Ba3NF3 [P21/m], O_N defect / HSE06 / (0/+1) donor level above the valence band: 2.26 eV / (0/+1) donor level below the conduction band: 0.01 eV
B2 CdLa (111), top layer Cd, then La and, on the other side, top layer La, then Cd / r2SCAN / mean specific surface energy: 0.93 J/m2 / mean direction-averaged surface stress (tensile positive): 0.6 N/m
SnZnSm (0001) [P63/mmc], top layer Zn, then Sn / r2SCAN / work function: 4.7 eV
Sc4TeS2 (001) [Cmcm], top layer Sc, then S, Sc and S / r2SCAN / work function: 3.1 eV
Na3AsS3 [P213], Mg_Na defect, site 4a at 0.82 0.82 0.82, in the growth that favours it most / r²SCAN with HSE06 band edges (remark: further charges may be stable) / formation energy E_f of the defect with charge +1 for a Fermi level at the top of the valence band: -0.76 eV / formation energy E_f of the defect with charge 0 for a Fermi level at the top of the valence band: 1.74 eV / formation energy E_f of the defect with charge -1 for a Fermi level at the top of the valence band: 3.95 eV
AgAlO2 [Pna21], Tb on Ag's site, in equilibrium with the phases into which the crystal would decompose / r²SCAN with HSE06 band edges (remark: further charges may be stable) / defect formation enthalpy with the Fermi energy at midgap: 1.69 eV
Pb3AlZr5 (10-11) [P63/mcm], top layer half a layer of Pb, then Zr and, on the other side, top layer half a layer of Pb, then Zr2Al / r2SCAN / mean specific surface energy: 1.61 J/m2 / mean direction-averaged surface stress (tensile positive): 1.3 N/m
LaV2O9I [Pbcm], Ni_V defect, site 4c at 0.47 0.25 0 / r²SCAN with HSE06 band edges / FWHM at 300 K of the luminescence from electron capture by a centre of charge -1: 0.53 eV
Zn2FeZr6 (11-20) [P-62m], top layer 2 Zr, then FeZn2 / r2SCAN / work function: 3.3 eV
ZnMgSe2 [P-4m2], Se_i defect / r²SCAN+rVV10 with HSE06 band edges (remark: further charges may be stable) / FWHM at 300 K of the luminescence from electron capture by a centre of charge +1: 0.29 eV
Ba3Sc2Cr2As2O5 [I4/mmm], (001) surface, ending in Ba over 2 O / r2SCAN / work function: 2.6 eV
BaTeO4 (10-2) [P21/c], top layer BaO, then O / r2SCAN / outward relaxation of surface Ba atoms relative to the slab center: -0.32 Å / outward relaxation of surface O atoms relative to the slab center: -0.05 Å
Ba3CaBi2O9 [P-3m1], (0001) surface, ending in half a plane of Ca over Ba, from the bulk band edges / r2SCAN / electron affinity (EA): 3.1 eV
In4NiSr (100) [Cmcm], top layer In4NiSr, then In4NiSr / r2SCAN / outward relaxation of surface Sr atoms relative to the slab center: 0.13 Å / outward relaxation of surface Ni atoms relative to the slab center: -0.20 Å
LiMgAsO4 [Pnma], (101) surface, ending in half a plane of Li over 2 O / r2SCAN / E − E_VBM of occupied surface states: 0.37 eV / mean of the two principal surface stresses (tension positive): -0.5 N/m
Nb5Se4 [I4/m], neutral Va_Nb defect, site 8h at 0.3 0.37 0, Nb-rich / r2SCAN / formation energy without structural relaxation: 0.48 eV / change in total magnetic moment: 0.0 μB